Computed values

compound  space group  system  method  remark  result
alpha-tetraphosphorus pentasulfide  -  -  r2SCAN+rVV10  -  magnetic moment 0.00 μB per atom
InNbO3  C2/m, no. 12  -  a calculation of effective masses (r2SCAN on HSE06's structure, without spin-orbit coupling)  -  electron effective mass for density of states calculations 3.48 m_e; DOS effective mass m_d* for holes 3.32 m_e; direction-averaged hole mass 2.18 m_e; minimum CB to CB+1 separation ΔE_min around the CBM 0.02 eV; electron effective mass in the lightest direction 1.17 m_e; heaviest principal electron mass 10.05 m_e
Fe64Si63As  Pm-3m, no. 221  -  r2SCAN  -  volume 10.2 Å^3/atom
Ti5Si3C  P63/mcm, no. 193  (11-22) slab  the study of adsorption in HSE06 (starting from r2SCAN's structures)  -  H adsorption energy (HSE06) -1.032 eV
LiZn2AlSe4  I-42m, no. 121  -  HSE06  -  computed E_g^dir 3.10 eV; bandgap calculated with spin–orbit coupling (SOC) 2.98 eV
Si6O11(C4H10N2)(OH)2  C2/c, no. 15  (201) slab  r2SCAN  perhaps lowered by a distortion  surface energy per unit area 1.20 J/m2
Mg3Mn5O4(BO3)4  P1  -  r2SCAN+U  -  volume 9.9 Å^3/atom
CaPtSi3  I4mm, no. 107  -  r2SCAN  -  volume 17.6 Å^3/atom
Be4Te3Se  P-4m2, no. 115  -  r2SCAN+rVV10  -  density 4.92 g/cm3; formation energy ΔE_cp relative to the most competing phases 28 meV atom⁻¹; energy of cohesion 3.77 eV/atom
In8Si7O24(AsO4)  Cm, no. 8  -  B3LYP  -  computed E_g 0.00 eV
InTa7O19  P-6c2, no. 188  Co at an interstitial site  the study of a defect (r2SCAN, against HSE06's band edges)  -  defect formation energy E_f (E_F at midgap, most favorable chemical potentials) -1.11 eV; interstitial formation energy at mid-gap (elemental reference) -1.11 eV
pentatungsten trisilicide  I4/mcm, no. 140  (111) slab  r2SCAN  -  surface energy per unit area 2.59 J/m2